Simulation summary

HSE06 on r2SCAN geometries predicts that an O atom (bonded to 2 Ga and 1 Zn; 2.43 Å from the defect) at interstitial H (charge -1; as a hydroxyl; nearest metals Zn at 2.5 Å, Zn at 2.5 Å, Ga at 2.7 Å, In at 2.9 Å and Ga at 3.0 Å) in non-crystalline InGaZnO4 (remark: such values missed their lab check; a learned potential made the glass; it may ionize in a larger cell; metals trap two of the electrons, and in HSE06 such forms are almost never as stable as charge +1) has a nuclear quadrupole coupling constant C_Q of ¹⁷O of -5.67 MHz.